First-principles data

| formula | space group | system | functional | result |
|---|---|---|---|---|
| HO–Si(O)–Si(O)–SH dimer under +0.5% strain | - | - | VASP (PBE, initial state) | ΔBE(O 1s) -0.43 eV; Si 2p core-level shift of the right atom 0.42 eV |
| Ti2Ag2O | P-3m1 | (0001) surface | r²SCAN | surface energy γ 1.0 J/m^2 |